Cd1 Cs1 Na1 O2 in C2/m, monoclinic; r2SCAN; ρ 5.12 g/cm^3; ΔE vs. competing phases -6 meV/atom; cohesive energy per atom 3.00 eV atom⁻¹
Ca1 Co1 F6 in R-3, rhombohedral; r2SCAN; ρ 3.38 g/cm^3; ΔE vs. competing phases -53 meV/atom; cohesive energy per atom 4.29 eV atom⁻¹
GdNi2Sn2 in P4/nmm; r2SCAN; ρ 8.83 g/cm^3; ΔE vs. competing phases -18 meV/atom; cohesive energy per atom 4.47 eV atom⁻¹; N(EF) 0.47 per eV per atom
Mn4 Ni2 Pd1 Ru1 in I4/mmm, tetragonal; r2SCAN; ρ 8.71 g/cm^3; ΔE vs. competing phases 69 meV/atom; cohesive energy per atom 4.32 eV atom⁻¹; N(EF) 0.70 per eV per atom
Hf1 Mg1 in Pm-3m, cubic; r2SCAN; ρ 8.01 g/cm^3; ΔE vs. competing phases 207 meV/atom; cohesive energy per atom 3.83 eV atom⁻¹; N(EF) 0.56 per eV per atom
La1 Pb2 Rh1 in Cmcm, orthorhombic; r2SCAN; ρ 10.78 g/cm^3; ΔE vs. competing phases 0 meV/atom; cohesive energy per atom 4.37 eV atom⁻¹; N(EF) 0.40 per eV per atom
Ar1 F4 Fe1 in P21/c, monoclinic; r²SCAN+U; ρ 2.68 g/cm^3
Pb1 Sr1 Te2 in R-3m, rhombohedral; rev-vdW-DF2; ρ 6.34 g/cm^3; ΔE vs. competing phases 25 meV/atom
AgCrO2 in C2/m; PBEsol; ρ 6.92 g/cm^3; vs experiment: AgCrO2 (delafossite type, R-3m): density 6.63 g/cm³
Al3 Ru2 Sc3 Zr2 in I4/mmm, tetragonal; r2SCAN; ρ 5.43 g/cm^3; ΔE vs. competing phases 98 meV/atom; cohesive energy per atom 5.20 eV atom⁻¹; N(EF) 0.33 per eV per atom
RbVF6 in R-3, no spin; r2SCAN; ρ 2.21 g/cm^3; cohesive energy per atom 4.40 eV atom⁻¹
B2 V2 Zn1 in P-6m2, hexagonal; PBE; ρ 5.78 g/cm^3; cohesive energy per atom 5.36 eV atom⁻¹; N(EF) 0.45 per eV per atom
Pb1 Te3 V1 in Cmcm, orthorhombic; PBE; ρ 6.25 g/cm^3; ΔE vs. competing phases 187 meV/atom; cohesive energy per atom 3.28 eV atom⁻¹; N(EF) 0.59 per eV per atom
B2 O6 Sr1 Ti1 in P-31c, trigonal; r2SCAN; ρ 3.71 g/cm^3; ΔE vs. competing phases 12 meV/atom; cohesive energy per atom 6.63 eV atom⁻¹
Fe2NiPtN in P4/mmm; PBE; ρ 11.10 g/cm^3; ΔE vs. competing phases 24 meV/atom; cohesive energy per atom 5.22 eV atom⁻¹; N(EF) 0.79 per eV per atom
RbOs2O6 in Fd-3m; r2SCAN; ρ 7.19 g/cm^3; cohesive energy per atom 5.12 eV atom⁻¹; N(EF) 0.29 per eV per atom